{"compound": "N₃Ti₄Zn", "space_group": "Cmcm", "method": "a learned potential, quasi-harmonic to first order, on a structure that the potential relaxed and DFT didn't", "αL (directional avg., 300 K, ML potential) [10⁻⁶/K]": 7.7, "MLIP-predicted mean CLTE, 300 K to 1000 K [10⁻⁶/K]": 9.0, "Grüneisen parameter γ at 300 K (MLIP)": 1.56, "constant-volume temperature derivative of pressure at 300 K from a machine-learned force field [MPa/K]": 4.47, "MLIP-predicted coefficient of thermal expansion αa at 300 K [10⁻⁶/K]": 7.0, "MLIP-predicted axial thermal expansion coefficient αb at 300 K [10⁻⁶/K]": 9.2}
{"compound": "orthorhombic CaHfO₃", "space_group": "Pnma", "method": "a learned potential, quasi-harmonic to first order, on a structure that the potential relaxed and DFT didn't", "αL (directional avg., 300 K, ML potential) [10⁻⁶/K]": 7.3, "MLIP-predicted mean CLTE, 300 K to 1000 K [10⁻⁶/K]": 8.5, "Grüneisen parameter γ at 300 K (MLIP)": 1.41, "constant-volume temperature derivative of pressure at 300 K from a machine-learned force field [MPa/K]": 3.66, "MLIP-predicted coefficient of thermal expansion αa at 300 K [10⁻⁶/K]": 2.0, "MLIP-predicted axial thermal expansion coefficient αb at 300 K [10⁻⁶/K]": 8.9, "experiment": "linear thermal expansion coefficient 7.28 10⁻⁶/K (298 to 1273 K)"}
{"compound": "AlN₂Zr₄", "space_group": "Cmcm", "method": "a learned potential, quasi-harmonic to first order, on a structure that the potential relaxed and DFT didn't", "αL (directional avg., 300 K, ML potential) [10⁻⁶/K]": 6.4, "MLIP-predicted mean CLTE, 300 K to 1000 K [10⁻⁶/K]": 7.3, "Grüneisen parameter γ at 300 K (MLIP)": 1.47, "constant-volume temperature derivative of pressure at 300 K from a machine-learned force field [MPa/K]": 3.27, "MLIP-predicted coefficient of thermal expansion αa at 300 K [10⁻⁶/K]": 6.6, "MLIP-predicted axial thermal expansion coefficient αb at 300 K [10⁻⁶/K]": 6.5}
{"compound": "Ag₄Al₂Y", "space_group": "I4/mmm", "method": "a learned potential, quasi-harmonic to first order, on a structure that the potential relaxed and DFT didn't", "αL (directional avg., 300 K, ML potential) [10⁻⁶/K]": 15.8, "MLIP-predicted mean CLTE, 300 K to 1000 K [10⁻⁶/K]": 16.3, "Grüneisen parameter γ at 300 K (MLIP)": 2.16, "constant-volume temperature derivative of pressure at 300 K from a machine-learned force field [MPa/K]": 4.74, "MLIP-predicted coefficient of thermal expansion αa at 300 K [10⁻⁶/K]": 16.3, "MLIP-predicted axial thermal expansion coefficient αb at 300 K [10⁻⁶/K]": 16.3}